Calculated properties

compound  system  theory  zero-point energy [eV]
gaseous Pt(CO)3(NH3)⁺  doublet, cation of: amminetricarbonylplatinum  ωB97X-D3(BJ)  1.701